Calculated properties

[r2SCAN with HSE06 band edges] monoclinic HfO₂, point defect Se_O, on the 4e site with 3 Hf + 1 O neighbours at a mean 2.19 Å (remark: such peaks were too low in GaN): E_em (radiative e⁻ capture, initial charge +2) = 1.04 eV